Sn<sub>4</sub>RuMg [I4/mcm, #140], under biaxial strain of +2.4% in the (001) plane, other dimensions fixed by DFT-PBE → mean nearest-neighbour distance 2.900 Å, shortest Ru–neighbor distance in the first coordination shell 2.846 Å, longest Ru bond length in the first coordination shell 2.927 Å
GaTlSSe, sheet by DFT-HSE06 (remark: doubtful) → ionisation energy 5.75 eV
PbSiGe<sub>2</sub> [R3m, #160] by SevenNet-0 (machine-learned potential) (remark: doubtful: it relaxed to a cell whose proportions differ from the given one's by over 8%) → polycrystalline shear modulus in the Voigt-Reuss-Hill approximation 8.82 GPa, VRH Young's modulus 24.70 GPa, second-order elastic constant C<sub>11</sub> 49.93 GPa, second-order elastic constant C<sub>12</sub> 31.28 GPa, second-order elastic constant C<sub>13</sub> 37.58 GPa, second-order elastic constant C<sub>33</sub> 62.51 GPa
3C-SiC [F-43m] by PBE+D3 → polycrystalline P-wave velocity 12.15 km s⁻¹, polycrystalline transverse sound velocity 7.689 km s⁻¹, θ<sub>D</sub>^el 1152 K [experimental value: longitudinal speed of sound 11.2 km/s (cubic), Debye temperature 1200 K (3C, 300 K); SiC (phase not stated): transverse speed of sound 7600 m/s (ceramic, 1.8% porosity)]
Zn<sub>3</sub>Mn [P6<sub>3</sub>/mmc, #194] by PET-OMat-S (machine-learned potential) → formation energy -0.03 eV per atom
MoWSe<sub>4</sub> [Pmmn, #59], under uniaxial strain of +1% in the [010] direction by GFN1-xTB (tight binding) → lowest zone-center optical phonon frequency (negative if imaginary) 19.02 1/cm
Sn<sub>2</sub>Ag<sub>3</sub>Li<sub>3</sub> [Pmm2, #25], (001) biaxial strain, ε = +1% by DFT-PBEsol → longest Li bond length in the first coordination shell 3.025 Å, (001) out-of-plane strain -0.887 %
MgZn7S6Se2 [P3m1] by DFT-PBEsol → average electron effective mass 0.16 m₀